{"compound": "pair of neutral N and Si atoms in vacuum", "system": "collision treated classically, repulsive wall only, lowest state found, as a function of relative translational energy", "method": "scalar-relativistic ωB97M-V", "remark": "not checked against measurements", "momentum-transport cross section for collisions at 100 eV [Å²]": 1.96, "momentum-transport cross section for collisions at 300 eV [Å²]": 0.980, "momentum-transport cross section for collisions at 1000 eV [Å²]": 0.410}
{"compound": "an isolated pair of neutral B and N atoms", "system": "lowest electronic state found, classical scattering by the repulsive part of the potential, by centre-of-mass energy", "method": "scalar-relativistic MP2", "remark": "not checked against measurements; less sure, as one determinant describes the pair poorly", "momentum-transport cross section for collisions at 1000 eV [Å²]": 0.175, "momentum-transport cross section for collisions at 3000 eV [Å²]": 0.0550}